Simulation summary

PBEsol on rescaled r²SCAN geometries (VASP) predicts that one Te atom replacing one Si atom at the (0001)-plane stacking fault SF(4,1) in hexagonal SiC [P63mc] (4H polytype, Zhdanov notation read toward the Si face, charge state 0, relative to the same defect at the bulk h site) (remark: not checked against measurements) has an E_site at d = 0.3 Å from the fault center (cation-face side, cubic layer) of -0.298 eV and a site energy at 2.2 Å from the fault center toward the anion face (cubic stacking) of -0.340 eV.

PBEsol on rescaled r²SCAN geometries (VASP) predicts that boron at a substitutional germanium site at the extrinsic stacking fault on the (111) plane in cubic Ge [Fd-3m] (net charge -1, measured from its energy on the bulk site) (remark: not checked against measurements) has an E_site at d = 1.2 Å from the fault center (cubic layer) of 0.021 eV, a site energy at 2.0 Å from the fault center (hexagonal stacking) of 0.066 eV and an E_site at d = 5.3 Å from the fault center (cubic layer) of 0.017 eV.

PBEsol on rescaled r²SCAN geometries (VASP) gives Zr_Ga at the (110) APB in cubic gallium arsenide (GaAs) [F-43m] (slid along the fault plane from the ideal geometry, net charge +1, vs. the equivalent bulk site) (remark: not checked against measurements) an E_site at d = 0.9 Å from the fault center (neighbors: 1 Ga, 3 As) of 0.317 eV and an E_site at d = 3.0 Å from the fault center (next to 4 As) of -0.067 eV.

r²SCAN (VASP) gives gallium at a substitutional silicon site at the extrinsic stacking fault on the (111) plane in cubic Si [Fd-3m] (net charge -1, measured from its energy on the bulk site) (remark: not checked against measurements) an E_site at d = 1.2 Å from the fault center (cubic layer) of -0.009 eV, a site energy at 2.0 Å from the fault center (hexagonal stacking) of -0.026 eV, a site energy at 4.3 Å from the fault center (hexagonal stacking) of -0.028 eV, an E_site at d = 5.1 Å from the fault center (cubic layer) of -0.005 eV and an E_site at d = 13.8 Å from the fault center (cubic layer) of 0.000 eV.